{"compound": "Tl5BiTe4", "space_group": "C2/m, monoclinic", "method": "HISS", "calculated lowest direct band-gap energy E_dir [eV]": 0.933, "hole effective mass (harmonic mean over directions) [m0]": 0.250}